## cubic Al2Mn3Si3O12 (Ia-3d, No. 230)
DFT-LDA results
remark: in its own antiferromagnetic order
net moment: 0.00 μB/atom

## C15 NbCo2 (Fd-3m)
GGA-PBE results
net moment: 0.13 μB/atom

## Mn7SiO12 (I41/acd)
GGA-PBEsol results
remark: in its own antiferromagnetic order
net moment: 0.00 μB/atom

## zircon-type VGdO4
revPBE results
remark: in its own antiferromagnetic order
net moment: 0.00 μB/atom